Computed values

## NaLiCa2Br6 [R3]
DFT-PBEsol results
mean electron mass: 0.33 electron masses